NaAgF2 (space group R-3m, No. 166) by DFT-HSE06 → calculated band-gap energy 3.6 eV
PbHg2F6 (space group P-3m1, No. 164) by DFT-HSE06 → calculated band-gap energy 2.7 eV
MgCd5Zn2 (space group Amm2) by DFT-r2SCAN → calculated band-gap energy 0.0 eV
Zn7Nb2N8 (space group F-43m, No. 216) by DFT-r2SCAN → calculated band-gap energy 2.2 eV
RbFeSeS (space group Immm) by DFT-HSE06 → calculated band-gap energy 2.1 eV
Cs4Cu2PdS6 (space group C2/m, No. 12) by DFT-r2SCAN → calculated band-gap energy 0.7 eV
Li2PdSi (space group F-43m) by DFT-PBE → calculated band-gap energy 0.0 eV
FePtP6 (space group C2/m) by DFT-HSE06 → calculated band-gap energy 0.1 eV
Cu2ZnCl4 (space group I-42m, No. 121) by DD-r²SCANH with spin-orbit coupling → calculated band-gap energy 4.3 eV
MgPd2Al2 (space group P-3m1, No. 164) by DFT-r2SCAN → calculated band-gap energy 0.0 eV
PbSnI2 (space group R-3m) by DFT-HSE06 → calculated band-gap energy 0.0 eV
LiTiPtIn (space group F-43m) by DFT-HSE06 → calculated band-gap energy 1.4 eV
BaSnSb2Te5 (space group P3m1) by HSE06+D3 → calculated band-gap energy 0.6 eV
Li3ScF6 (space group P321, No. 150) by DFT-HSE06 → calculated band-gap energy 9.2 eV
Lu2ZrSb2 (space group Pnma, No. 62) by r²SCAN+rVV10 → calculated band-gap energy 0.0 eV
CsCl-type RuGa by DFT-r2SCAN → calculated band-gap energy 0.0 eV